DFT results

| formula | symmetry | method | volume [Å³ per atom] |
|---|---|---|---|
| LiRh | P6̄m2, #187 | r2SCAN | 13.1 |